Simulation summary

[mBEEF] BO5PSr (P3121), neutral interstitial H (H_i), 24-atom supercell, elemental reference states (remark: doubtful: it includes the strain energy of another functional's geometry): formation enthalpy = 3.18 eV
[MACE-MPA-0 (machine-learned potential)] AlCuSc2 (P4/mmm), neutral Al-site vacancy (V_Al), 32-atom supercell, elemental reference states: formation enthalpy = 1.76 eV
[DFT-HSE06] Sc6GeAs2Te3 (P-1), neutral Ge-on-Sc antisite (next to 2 As, 1 Ge and 3 Te), 36-atom cell, from the pure elements (remark: doubtful: it includes the strain energy of another functional's geometry): formation enthalpy = 2.90 eV
[SevenNet-0 (machine-learned potential)] Sc5CuS8 (F-43m), neutral Sc vacancy (4-fold site), 28-atom cell, from the pure elements: formation enthalpy = 6.06 eV
[DFT-HSE06] CaSbSn2 (P4/mmm), neutral interstitial O (O_i), 32-atom supercell, elemental reference states (remark: doubtful: it includes the strain energy of another functional's geometry): formation enthalpy = -1.90 eV
[DFT-PBEsol] GeNiTa (P-62m), neutral Ta on the Ni site (Ta_Ni), 27-atom supercell, elemental reference states: formation enthalpy = 0.54 eV
[PET-OMat-S (machine-learned potential)] La4CSe3 (P2/c), neutral Se vacancy (site 3 of 3), 32-atom cell, from the pure elements: formation enthalpy = 4.44 eV
[r²SCAN+SOC] CaS4Sn2 (Ama2), neutral Sn on the S site (Sn_S) (4-fold site), 28-atom supercell, elemental reference states: formation enthalpy = 2.53 eV
[DFT-HSE06] CuS3SeSn2 (R-3m), neutral Cu-site vacancy (V_Cu), 28-atom supercell, elemental reference states (remark: doubtful: it includes the strain energy of another functional's geometry): formation enthalpy = -0.16 eV
[SevenNet-0 (machine-learned potential)] AuLa2P4Pd3 (P-4m2), neutral P on the Pd site (P_Pd) (4-fold site), 40-atom supercell, elemental reference states: formation enthalpy = 1.08 eV
[PET-OMAD-S (machine-learned potential)] Y3RhGa3Si2 (P31m), neutral Ga-on-Y antisite, 27-atom cell, from the pure elements: formation enthalpy = 2.21 eV
[GAM] Hf2Mg2Ti (I4/mmm), neutral Hf-site vacancy (V_Hf), 25-atom supercell, elemental reference states (remark: doubtful: it includes the strain energy of another functional's geometry): formation enthalpy = 3.06 eV